initially clean monoclinic WO3(001) with 2.8 O per nm² each replaced by 2 Br, removal of one surface atom as WO2Br2(g), surface area of 1.08 nm² per cell by RPBE//r2SCAN+rVV10 (remark: not checked against measurements; an upper bound) => minimum removal energy over the sites sampled, any ligands coming from the surface 0.45 eV
amorphous oxide with a metal composition of In:Ga:Zn = 1:1:2, H atom (of a hydroxyl; nearest O at 1.002 and 1.67 Å; its O has Ga at 1.87 Å (which has 4 O), Zn at 1.94 Å (4 O)) at interstitial H (charge -1; as a hydroxyl; nearest metals Ga at 2.3 Å, Zn at 2.4 Å, In at 3.0 Å, Ga at 3.1 Å and In at 3.1 Å) by LAK on r2SCAN geometries (remark: such values missed their lab check, which had only other elements; a learned potential made the glass; it may ionize in a larger cell; metals trap two of the electrons, and in HSE06 such forms are almost never as stable as charge +1) => ²H NMR quadrupolar coupling parameter C_Q 0.185 MHz, η (EFG) 0.15
amorphous La2O3, reaction La-O + CH3OH → La-OCH3 + H-O of one molecule with one La-O bond, at one 2.48 Å bond picked as typical, with the attacked La bonded to 7 O, and the leaving O to 4 La at angles of 93°, 98° and 103° to the bond by PBE0-D3(BJ) on r2SCAN+rVV10 geometries (remark: a learned potential made the glass) => calculated zone-centre energy gap of the cell prior to the molecule's arrival 5.51 eV
the reaction Co(iPr-dad)2(g) + 2 SiH3Cl(g) → CoSi2(s) + 2 iPr-dad(g) + 2 H2(g) + 2 HCl(g), iPr-dad: 1,4-diisopropyl-1,4-diazabutadiene by rev-vdW-DF2 (remark: this method missed its lab check, putting depositions too far uphill) => ZPE-uncorrected reaction energy (electronic energies only) 0.28 eV, reaction free energy ΔG(T = 200 °C, pi = 1 bar for each gas) -1.79 eV, reaction free energy ΔG(T = 300 °C, pi = 1 bar for each gas) -2.18 eV, reaction free energy ΔG(T = 400 °C, pi = 1 bar for each gas) -2.58 eV
silicon, substitutional Sn complexed with a Cu interstitial defect, charge 0, spin 1/2, about C2v symmetry, nucleus: Cu with 9 Si at 2.44 to 2.79 Å and 1 Sn at 2.77 Å, part of the defect and with the most spin by r2SCAN on HSE06 geometries (remark: not checked against measurements; probably depends on the cell's size) => ⁶³Cu quadrupole coupling constant CQ 4.23 MHz
C (Fd-3m), interstitial N, net spin 1 μB at charge 0 and 0 μB at charge -1 by HISS (remark: such values missed their lab check) => photon energy of vertical emission on electron capture at charge 0, if radiative 1.37 eV, vertical photoionization energy for electron emission from charge state -1 1.49 eV, photon energy of vertical emission on hole capture at charge -1, if radiative 4.53 eV, vertical photoionization energy for hole emission from charge state 0 4.65 eV
isolated Cu(ads) at step B (triangular microfacet) of Pd(111) by DFT (PBEsol) (remark: the program warned about an electronic state) => nearest-neighbor Pd distance at the step foot 2.43 Å, Bader atomic charge at the step foot 0.22 e, Hirshfeld local magnetic moment magnitude at the bottom of the step 0.00 μ_B
gas-phase dissociation CoCp(PF3)⁺ → Co(PF3) + Cp⁺ by ωB97M-V//ωB97X-D3(BJ) (remark: not checked against measurements; a ground state's spin is unsure; spin-contaminated) => 0 K dissociation energy 5.11 eV
copper dialuminide (I4/mcm), random distribution of Nb on the Al sublattice, 9% of Al sites, equivalent to 6.2 per 100 total lattice sites, no thermal vibrations, isotropic average by LDA + Kubo-Greenwood on PBEsol geometries => residual resistivity ρ0 81.2 uOhm cm, ρ_res/c (c = defect concentration) 13 μΩ cm per % of sites
monoclinic hafnia, Nb dopant on a Hf site, charge 0, spin 1/2, about C1 symmetry, nucleus: O with 1 Nb at 2.16 Å and 3 Hf at 2.16 to 2.26 Å, 2.16 Å from the atom with the most spin by HSE06 hybrid DFT => isotropic ¹⁷O hyperfine constant A_iso 1.56 MHz, ¹⁷O dipolar hyperfine coupling T (A∥ = a_iso + 2T) -3.77 MHz, e²qQ/h for ¹⁷O -1.11 MHz, quadrupole asymmetry parameter 0.39, atomic spin population (Voronoi partitioning) 0.032 electrons, p contribution to the site's PAW-sphere spin magnetisation 0.008 electrons
MoBr4* scission to MoBr3* + Br* on Si-terminated Mo3Si (110) precovered by 7.4 Br nm⁻², in-plane cell area 1.35 nm² by optB88-vdW//rev-vdW-DF2 (remark: the same calculation in rev-vdW-DF2 missed its lab check on clean surfaces' barriers) => activation energy from the adsorbed reactant 2.49 eV, ETS − E(gas-phase reactant) 1.88 eV
Os-Al compound OsAl (Pm-3m), Au diffusion by exchange with a vacancy, replacing osmium, with an osmium-site vacancy as its partner by PBEsol on r2SCAN geometries (remark: the same calculation in r2SCAN missed its lab check; an upper bound) => Ea for diffusion at constant cv 2.99 eV
gas-phase protolysis Ru(MeCp)2 + HI → Ru(MeCp)I + MeCpH, MeCpH: 1-methylcyclopentadiene by ωB97X-D3(BJ) => molar activation entropy from infinitely separated reactants along the singlet reaction path at 1 bar and 298 K -140.9 J/(mol K), ZPE correction to the singlet barrier height measured from the isolated reactants 12.4 kJ/mol
gas-phase insertion pathway from MoCl4 + SiHCl to Mo(SiHCl2)Cl3 by PW6B95-D3(BJ)//ωB97X-D3(BJ) (remark: the same calculation in ωB97M-V missed its lab check on transition metals' reaction enthalpies) => 298 K reaction enthalpy -206.7 kJ/mol
the reaction CH3CH2OH* → CH3CH2O* + H* on Ru(0001) precovered with 1.9 chd per nm², 1.59 nm² cell, chd: 1,3-cyclohexadiene by optB88-vdW//rev-vdW-DF2 (remark: not checked against measurements) => ΔrE for separately adsorbed species -0.57 eV
reaction Ti(N(CH3)2)2Cl2* → Ti(CH3NCH2)(N(CH3)2)Cl2* + H* on Al-terminated Al3Ti(110) precovered with 7.1 CH3 per nm², in-plane cell area 1.4 nm² by r2SCAN+rVV10//rev-vdW-DF2 (remark: the same calculation in rev-vdW-DF2 missed its lab check on clean surfaces' barriers; an adsorbed state may be short-lived; the layer has a lower arrangement that the search missed; the program warned about an electronic state; the search may have missed a lower arrangement of the layer; the layer is metastable) => activation energy from the adsorbed reactant 1.94 eV